Calculated properties

Crystal; Space group; Functional; Remark; Result
wurtzite CuH; -; HSE06 + spin-orbit coupling; -; intrinsic carrier conc. (T = 900 K) 1.3e+16 per cm³
K3Ag3As2; R-3m, rhombohedral; HSE06 + spin-orbit coupling; -; intrinsic carrier conc. (T = 900 K) 4.3e+15 per cm³
PtS; P4_2/m, tetragonal; HSE06 + spin-orbit coupling; -; "intrinsic carrier conc. (T = 600 K) 1.5e+15 per cm³; intrinsic carrier conc. (T = 900 K) 1.4e+17 per cm³"
Ag2CuPO4; P1, triclinic; HSE06 + spin-orbit coupling; -; intrinsic carrier conc. (T = 900 K) 1e+16 per cm³
HoRh3C; Pm-3m, cubic; HSE; -; "intrinsic carrier conc. (T = 300 K) 6.2e+20 per cm³; intrinsic carrier conc. (T = 600 K) 6.3e+20 per cm³; intrinsic carrier conc. (T = 900 K) 7e+20 per cm³"
CaSc2Te4; P2/m, monoclinic; HSE06 + spin-orbit coupling; -; "intrinsic carrier conc. (T = 300 K) 1.9e+14 per cm³; intrinsic carrier conc. (T = 600 K) 1.2e+17 per cm³; intrinsic carrier conc. (T = 900 K) 1.6e+18 per cm³"
BiPd2O4; P-1, triclinic; HSE06 + spin-orbit coupling; -; "intrinsic carrier conc. (T = 300 K) 8.1e+15 per cm³; intrinsic carrier conc. (T = 600 K) 3.2e+18 per cm³; intrinsic carrier conc. (T = 900 K) 2.8e+19 per cm³"
ordered GaSb0.5P0.5; I-42d, tetragonal; r²SCAN + spin-orbit coupling; The undoped crystal's own electrons and holes change the coefficient by 10 μV/K or more up to 10¹⁸ per cm³ at 900 K, and the second set's often at heavier doping and lower temperature too. Those values hang on the gap, and on giving electrons and holes the same relaxation time. r2SCAN usually makes a gap too narrow. HSE06 gives these bands a gap of 1.53 eV; "intrinsic carrier conc. (T = 600 K) 6.7e+14 per cm³; intrinsic carrier conc. (T = 900 K) 6.1e+16 per cm³"
half-Heusler MgCuSb; F-43m; r²SCAN + spin-orbit coupling; The undoped crystal's own electrons and holes change the coefficient by 10 μV/K or more up to 10²¹ per cm³ at 300 K, up to 10²¹ at 600 K and up to 10²¹ at 900 K, and the second set's often at heavier doping and lower temperature too. Those values hang on the overlap, and on giving electrons and holes the same relaxation time. r2SCAN can close a real gap. HSE06 gives these bands no gap; "intrinsic carrier conc. (T = 300 K) 5e+20 per cm³; intrinsic carrier conc. (T = 600 K) 5.2e+20 per cm³; intrinsic carrier conc. (T = 900 K) 5.6e+20 per cm³"
Ru2B3; P63/mmc; r²SCAN + spin-orbit coupling; The undoped crystal's own electrons and holes change the coefficient by 10 μV/K or more up to 10²¹ per cm³ at 300 K, up to 10²¹ at 600 K and up to 10²¹ at 900 K, and the second set's often at heavier doping and lower temperature too. Those values hang on the overlap, and on giving electrons and holes the same relaxation time. r2SCAN can close a real gap; "intrinsic carrier conc. (T = 300 K) 1.2e+22 per cm³; intrinsic carrier conc. (T = 600 K) 1.2e+22 per cm³; intrinsic carrier conc. (T = 900 K) 1.2e+22 per cm³"
AlGeS; R-3m, rhombohedral; r²SCAN + spin-orbit coupling; The undoped crystal's own electrons and holes change the coefficient by 10 μV/K or more up to 10¹⁸ per cm³ at 600 K and up to 10¹⁹ at 900 K, and the second set's often at heavier doping and lower temperature too. Those values hang on the gap, and on giving electrons and holes the same relaxation time. r2SCAN usually makes a gap too narrow. HSE06 gives these bands a gap of 0.78 eV; "intrinsic carrier conc. (T = 300 K) 1.5e+15 per cm³; intrinsic carrier conc. (T = 600 K) 5.5e+17 per cm³; intrinsic carrier conc. (T = 900 K) 5.2e+18 per cm³"
ZnGa2Te3S; P1, triclinic; HSE06 + spin-orbit coupling; -; intrinsic carrier conc. (T = 900 K) 8.9e+14 per cm³
1T-HfS2; P-3m1, trigonal; r²SCAN + spin-orbit coupling; The undoped crystal's own electrons and holes change the coefficient by 10 μV/K or more up to 10¹⁸ per cm³ at 900 K, and the second set's often at heavier doping and lower temperature too. Those values hang on the gap, and on giving electrons and holes the same relaxation time. r2SCAN usually makes a gap too narrow. HSE06 gives these bands a gap of 1.84 eV; "intrinsic carrier conc. (T = 600 K) 6.1e+14 per cm³; intrinsic carrier conc. (T = 900 K) 8.3e+16 per cm³"
Ga7AlSb8; F-43m; r²SCAN + spin-orbit coupling; The undoped crystal's own electrons and holes change the coefficient by 10 μV/K or more up to 10¹⁸ per cm³ at 600 K and up to 10¹⁹ at 900 K, and the second set's often at heavier doping and lower temperature too. Those values, of which some even have their sign reversed, hang on the gap, and on giving electrons and holes the same relaxation time. r2SCAN usually makes a gap too narrow. HSE06 gives these bands a gap of 0.76 eV; "intrinsic carrier conc. (T = 300 K) 8.9e+14 per cm³; intrinsic carrier conc. (T = 600 K) 1.8e+17 per cm³; intrinsic carrier conc. (T = 900 K) 1.8e+18 per cm³"
K2Mg5Sn3; I4/mmm, tetragonal; HSE06 + spin-orbit coupling; -; "intrinsic carrier conc. (T = 300 K) 1.3e+20 per cm³; intrinsic carrier conc. (T = 600 K) 2.6e+20 per cm³; intrinsic carrier conc. (T = 900 K) 3.8e+20 per cm³"
Bi2GeS4; R-3m, rhombohedral; HSE06 + spin-orbit coupling; -; "intrinsic carrier conc. (T = 600 K) 5.2e+16 per cm³; intrinsic carrier conc. (T = 900 K) 1.3e+18 per cm³"
FeZrTe; F-43m; r²SCAN + spin-orbit coupling; The undoped crystal's own electrons and holes change the coefficient by 10 μV/K or more up to 10¹⁸ per cm³ at 900 K, and the second set's often at heavier doping and lower temperature too. Those values hang on the gap, and on giving electrons and holes the same relaxation time. r2SCAN usually makes a gap too narrow. HSE06 gives these bands a gap of 1.77 eV; intrinsic carrier conc. (T = 900 K) 2.9e+17 per cm³
PtHg4; Im-3m, cubic; r²SCAN + spin-orbit coupling; The undoped crystal's own electrons and holes change the coefficient by 10 μV/K or more up to 10²¹ per cm³ at 300 K, up to 10²¹ at 600 K and up to 10²¹ at 900 K, and the second set's often at heavier doping and lower temperature too. Those values hang on the overlap, and on giving electrons and holes the same relaxation time. HSE06 gives these bands no gap; "intrinsic carrier conc. (T = 300 K) 6.1e+20 per cm³; intrinsic carrier conc. (T = 600 K) 6.5e+20 per cm³; intrinsic carrier conc. (T = 900 K) 7e+20 per cm³"
AgIn2PSe2; I-4m2; HSE06 + spin-orbit coupling; -; "intrinsic carrier conc. (T = 600 K) 4.5e+15 per cm³; intrinsic carrier conc. (T = 900 K) 1.4e+17 per cm³"
K2Sn2O3; I2_13, cubic; HSE06 + spin-orbit coupling; -; intrinsic carrier conc. (T = 900 K) 7.4e+14 per cm³
Zr2Ni2GaBi; I-42d, tetragonal; r²SCAN + spin-orbit coupling; The undoped crystal's own electrons and holes change the coefficient by 10 μV/K or more up to 10¹⁹ per cm³ at 600 K and up to 10²⁰ at 900 K, and the second set's often at heavier doping and lower temperature too. Those values, of which some even have their sign reversed, hang on the gap, and on giving electrons and holes the same relaxation time. HSE06 gives these bands a gap of 0.60 eV; "intrinsic carrier conc. (T = 300 K) 4.4e+14 per cm³; intrinsic carrier conc. (T = 600 K) 6.2e+17 per cm³; intrinsic carrier conc. (T = 900 K) 9.6e+18 per cm³"
beta-SiB3; -; r²SCAN + spin-orbit coupling; -; intrinsic carrier conc. (T = 900 K) 1.2e+16 per cm³
chalcopyrite Ga0.5Al0.5As; -; HSE06 + spin-orbit coupling; -; intrinsic carrier conc. (T = 900 K) 3.4e+14 per cm³
Ca2CuZn2P3; P6_3/mmc, hexagonal; HSE06 + spin-orbit coupling; -; "intrinsic carrier conc. (T = 600 K) 1.5e+16 per cm³; intrinsic carrier conc. (T = 900 K) 5.3e+17 per cm³"